According to the relaxation of a second structure type (r²SCAN), LiZrGe [P4/nmm, #129] has a theoretical functional's gap in the half-Heusler form of 0.00 eV.

According to the relaxation of a second structure type (r²SCAN), LiScGe [P4/nmm, #129] has a theoretical functional's gap in the half-Heusler form of 0.96 eV.